First-principles data

Task: estimate the binary-encounter-Bethe (BEB) theory on Hartree-Fock orbitals with an ωB97M-V threshold result for gaseous GeMe2Cl2 (name: dichlorodimethylgermane) (remark: not checked against measurements).
Answer: peak total electron-impact ionization cross section 14.8 Å² and electron energy at the peak of the ionization cross section 70 eV

Task: estimate the binary-encounter-Bethe (BEB) theory on Hartree-Fock orbitals with an ωB97M-V threshold result for gaseous WOI (name: iodooxotungsten) (remark: not checked against measurements; Hartree-Fock's electronic state may differ from DFT's).
Answer: peak total electron-impact ionization cross section 10.7 Å² and electron energy at the peak of the ionization cross section 66 eV

Task: estimate the binary-encounter-Bethe (BEB) theory on Hartree-Fock orbitals with an ωB97M-V threshold result for gaseous IrCp(CO)(PF3) (name: carbonyl(cyclopentadienyl)(trifluorophosphine)iridium) (remark: not checked against measurements; Hartree-Fock's electronic state may differ from DFT's).
Answer: peak total electron-impact ionization cross section 22.7 Å² and electron energy at the peak of the ionization cross section 87 eV

Q: What does binary-encounter-Bethe (BEB) theory on Hartree-Fock orbitals with an ωB97M-V threshold give for gaseous ZrF3Cl (name: chlorotrifluorozirconium) (remark: not checked against measurements; Hartree-Fock's electronic state may differ from DFT's)?
A: The peak total electron-impact ionization cross section is 8.82 Å² and the electron energy at the peak of the ionization cross section is 100 eV.

Task: estimate the binary-encounter-Bethe (BEB) theory on Hartree-Fock orbitals with an ωB97M-V threshold result for gaseous SnCl(OH)2 (name: chlorodihydroxotin) (remark: not checked against measurements).
Answer: peak total electron-impact ionization cross section 9.72 Å² and electron energy at the peak of the ionization cross section 78 eV

Q: What does binary-encounter-Bethe (BEB) theory on Hartree-Fock orbitals with an ωB97M-V threshold give for gaseous Co(CO)2(NO) (name: dicarbonyl(nitrosyl)cobalt) (remark: not checked against measurements; its ionization threshold is unsure; Hartree-Fock's electronic state may differ from DFT's; spin-contaminated)?
A: The peak total electron-impact ionization cross section is 10.2 Å² and the electron energy at the peak of the ionization cross section is 106 eV.

Task: estimate the binary-encounter-Bethe (BEB) theory on Hartree-Fock orbitals with an ωB97M-V threshold result for gaseous TiCl4(CO) (name: carbonyltetrachlorotitanium) (remark: not checked against measurements; Hartree-Fock's electronic state may differ from DFT's).
Answer: peak total electron-impact ionization cross section 17.1 Å² and electron energy at the peak of the ionization cross section 76 eV

Task: estimate the binary-encounter-Bethe (BEB) theory on Hartree-Fock orbitals with an ωB97M-V threshold result for gaseous Ru(CO)4(PF3) (name: tetracarbonyl(trifluorophosphine)ruthenium) (remark: not checked against measurements; Hartree-Fock's electronic state may differ from DFT's).
Answer: peak total electron-impact ionization cross section 19.1 Å² and electron energy at the peak of the ionization cross section 101 eV